When Cl at the Σ17 (410)[001] symmetric tilt grain boundary in fcc Cu (one solute atom per 0.79 nm²) is calculated with DFT-PBEsol (remark: the same calculation in r2SCAN missed its lab check), the min E_seg vs. substitutional solute in bulk Cu (E_seg < 0: segregation favored) is -1.13 eV.